Calculated properties

With r²SCAN, we obtain for a Ti3Ag2N2(0001) slab (space group No. 166) (remark: on (0001), next to Ag) a kinetic barrier to dissociative adsorption of H2O gas with the r2SCAN meta-GGA of 1.17 eV, a DFT-r2SCAN reaction barrier for H2O dissociation from the adsorbed molecular precursor of 1.47 eV and a r2SCAN transition-state energy for H2O dissociation of 1.17 eV. With r²SCAN, we obtain for a Mo3Te3S(10-11) slab (space group No. 148) (remark: on (10−11), nearest to Mo and Te) a kinetic barrier to dissociative adsorption of H2O gas with the r2SCAN meta-GGA of 0.51 eV, a DFT-r2SCAN reaction barrier for H2O dissociation from the adsorbed molecular precursor of 1.33 eV, a r2SCAN transition-state energy for H2O dissociation of 0.51 eV and a final-state energy for H2O dissociation onto adjacent sites (r2SCAN) of 0.37 eV. Calculations on an IrCd4(110) slab (space group No. 229) with r²SCAN (remark: on (110), O nearest to Cd, H to Ir) yield a kinetic barrier to dissociative adsorption of H2O gas with the r2SCAN meta-GGA of 0.32 eV, a DFT-r2SCAN reaction barrier for H2O dissociation from the adsorbed molecular precursor of 0.63 eV and a r2SCAN transition-state energy for H2O dissociation of 0.32 eV. Calculations on a Hf4N5(0001) slab (space group No. 166) with r²SCAN (remark: on (0001), with the saddle 0.17 eV below the gas) yield a kinetic barrier to dissociative adsorption of H2O gas with the r2SCAN meta-GGA of 0.00 eV. With r²SCAN, we obtain for a Nb2InC MAX phase(0001) slab (space group No. 194) (remark: on the Nb side of (0001), with the saddle 0.45 eV below the gas) a kinetic barrier to dissociative adsorption of H2O gas with the r2SCAN meta-GGA of 0.00 eV. With r²SCAN, we obtain for a Pt2CuB(130) slab (space group No. 63) (remark: on (130), with the saddle 0.21 eV below the gas) a kinetic barrier to dissociative adsorption of H2O gas with the r2SCAN meta-GGA of 0.00 eV. With r²SCAN, we obtain for the (0001) surface of TaVHgC (space group P-3m1) (remark: on (0001), next to Hg) a kinetic barrier to dissociative adsorption of H2O gas with the r2SCAN meta-GGA of 1.60 eV, a DFT-r2SCAN reaction barrier for H2O dissociation from the adsorbed molecular precursor of 1.81 eV, a r2SCAN transition-state energy for H2O dissociation of 1.60 eV and a final-state energy for H2O dissociation onto adjacent sites (r2SCAN) of 0.96 eV. Calculations on the (110) surface of NiCd4 (space group Im-3m) with r²SCAN (remark: on (110), O nearest to Cd, H to Ni) yield a kinetic barrier to dissociative adsorption of H2O gas with the r2SCAN meta-GGA of 0.54 eV, a DFT-r2SCAN reaction barrier for H2O dissociation from the adsorbed molecular precursor of 0.80 eV and a r2SCAN transition-state energy for H2O dissociation of 0.54 eV. With r²SCAN, we obtain for a VO(010) slab (space group No. 59) (remark: on (010), next to V) a kinetic barrier to dissociative adsorption of H2O gas with the r2SCAN meta-GGA of 0.14 eV, a DFT-r2SCAN reaction barrier for H2O dissociation from the adsorbed molecular precursor of 0.89 eV, a r2SCAN transition-state energy for H2O dissociation of 0.14 eV and a final-state energy for H2O dissociation onto adjacent sites (r2SCAN) of -1.28 eV. Calculations on an α-SrTa2O6(010) slab with the study of a molecule's splitting in DFT (r2SCAN, on a path from the gas that only a learned potential relaxed) (remark: on (010)) yield a kinetic barrier to dissociative adsorption of H2O gas with the r2SCAN meta-GGA of 0.00 eV. With r²SCAN, we obtain for a Ta2RuAu(001) slab (space group No. 123) (remark: on the Ta side of (001), with the saddle 1.02 eV below the gas) a kinetic barrier to dissociative adsorption of H2O gas with the r2SCAN meta-GGA of 0.00 eV. Calculations on a LiMgMnIn14As16(010) slab (space group No. 42) with r²SCAN (remark: on the first side of (010), O next to In, H to As) yield a kinetic barrier to dissociative adsorption of H2O gas with the r2SCAN meta-GGA of 0.30 eV, a DFT-r2SCAN reaction barrier for H2O dissociation from the adsorbed molecular precursor of 1.09 eV, a r2SCAN transition-state energy for H2O dissociation of 0.3 eV and a final-state energy for H2O dissociation onto adjacent sites (r2SCAN) of 0.09 eV.